Mn2Al (space group I4/mmm) was studied in r2SCAN (remark: doubtful: the reference from which the result counts may be unsound), where its formation energy equals 0.0 eV per atom.